Simulation summary

formula	case	theory	remark	⁷¹Ga quadrupolar coupling constant C_Q [MHz]	quadrupole asymmetry parameter η
a-InGaZnO4 model prepared by cooling at 3 K/ps	Ga atom (with a share of the trapped electrons; neighbours O at 1.88, 1.90, 1.98 and 2.01 Å; nearest metal In at 2.62 Å; 4.37 Å from the defect) at interstitial H (charge -1; as a hydroxyl; nearest metals Ga at 2.2 Å, In at 2.5 Å, Zn at 2.6 Å, Ga at 2.7 Å and Ga at 2.8 Å)	HSE06 on r²SCAN geometries	such values missed their lab check; a learned potential made the glass; it may ionize in a larger cell; metals trap two of the electrons, and in HSE06 such forms are almost never as stable as charge +1; includes a lasting rearrangement of the glass; the sign means little, as η is near 1	7.9	0.94